PET-OMat-S (machine-learned potential) gives Ba₂FeNiO₆ (P4/mmm, #123) an elastic modulus C44 of 65.09 GPa. MACE-MPA-0 (machine-learned potential) gives PbLa2TiO6 (R-3) an elastic modulus C44 of 30.27 GPa, a Poisson's ratio (Voigt–Reuss–Hill average) of 0.322, a longitudinal sound speed in the polycrystalline material of 4.678 km/s, a transverse wave speed cT in a polycrystalline solid of 2.399 km/s and a ΘD (elastic) of 321.9 K. PET-OMat-S (machine-learned potential) predicts that FePtNi (P3m1, #156) has an elastic modulus C44 of 68.22 GPa, a Poisson's ratio (Voigt–Reuss–Hill average) of 0.312, a longitudinal sound speed in the polycrystalline material of 4.825 km/s, a transverse wave speed cT in a polycrystalline solid of 2.524 km/s and a ΘD (elastic) of 357.0 K. PBEsol gives Sn₂SSe (P4/mmm, #123) an elastic modulus C44 of 18.57 GPa. Stillinger-Weber (force field) gives 6H-ZnSe (P6₃mc, #186) (initially P63mc) an elastic modulus C44 of 25.10 GPa, an E − EWZ of 0.00 meV/atom, a Poisson's ratio (Voigt–Reuss–Hill average) of 0.311, a longitudinal sound speed in the polycrystalline material of 4.332 km/s, a transverse wave speed cT in a polycrystalline solid of 2.267 km/s and a ΘD (elastic) of 266.3 K. In experiments on ZnSe (F-43m), the Poisson's ratio is 0.28 (polycrystal, CVD), the longitudinal speed of sound is 4.58 km/s and the transverse speed of sound is 2.46 km/s. In experiments on ZnSe (cubic, F-43m), the Debye temperature is 270 K (single crystal). SevenNet-l3i5 (machine-learned potential) predicts that Ca₄ZrO₆ (R3̄c, #167) has an elastic modulus C44 of 42.88 GPa, a Poisson's ratio (Voigt–Reuss–Hill average) of 0.303, a longitudinal sound speed in the polycrystalline material of 6.093 km/s, a transverse wave speed cT in a polycrystalline solid of 3.236 km/s and a ΘD (elastic) of 444.5 K. PET-OMAD-S (machine-learned potential) gives NbSiC₂ (P3m1, #156) an elastic modulus C44 of 37.63 GPa. PET-OMat-S (machine-learned potential) predicts that WSiC₂ (P3m1, #156) has an elastic modulus C44 of 63.91 GPa, a Poisson's ratio (Voigt–Reuss–Hill average) of 0.336, a longitudinal sound speed in the polycrystalline material of 6.231 km/s, a transverse wave speed cT in a polycrystalline solid of 3.100 km/s and a ΘD (elastic) of 455.8 K. MACE-MPA-0 (machine-learned potential) gives ScInO₃ (R3c, #161) an elastic modulus C44 of 70.87 GPa. SevenNet-l3i5 (machine-learned potential) gives SiSn (P3m1, #156) an elastic modulus C44 of 19.50 GPa, a Poisson's ratio (Voigt–Reuss–Hill average) of 0.329, an empirically estimated Vickers hardness of 3.307 GPa, a longitudinal sound speed in the polycrystalline material of 4.408 km/s, a transverse wave speed cT in a polycrystalline solid of 2.227 km/s and a ΘD (elastic) of 246.0 K. GFN1-xTB (tight binding) gives hexagonal-diamond Ge (P6₃/mmc, #194) an elastic modulus C44 of 27.24 GPa. SevenNet-0 (machine-learned potential) predicts that Rb₂Ba₃Sr₃ (R3m, #160) has an elastic modulus C44 of 5.42 GPa. PET-OMat-S+D3(BJ) (machine-learned potential) gives NaLi₅As₂ (P3m1, #156) an elastic modulus C44 of 22.84 GPa, a Poisson's ratio (Voigt–Reuss–Hill average) of 0.174, a longitudinal sound speed in the polycrystalline material of 5.411 km/s, a transverse wave speed cT in a polycrystalline solid of 3.401 km/s and a ΘD (elastic) of 439.7 K. EAM (force field) gives Fe₂Co₃Ni₃ (P4̄m2, #115) an elastic modulus C44 of 107.3 GPa. MACE-MPA-0 (machine-learned potential) predicts that Hg₂SSe (R3̄m, #166) has an elastic modulus C44 of 17.77 GPa, a Poisson's ratio (Voigt–Reuss–Hill average) of 0.362, a longitudinal sound speed in the polycrystalline material of 3.034 km/s, a transverse wave speed cT in a polycrystalline solid of 1.411 km/s and a ΘD (elastic) of 165.7 K. PET-MAD-S 1.6 (machine-learned potential) predicts that Ga4Al3N3As4 (R3m) has an elastic modulus C44 of 45.19 GPa.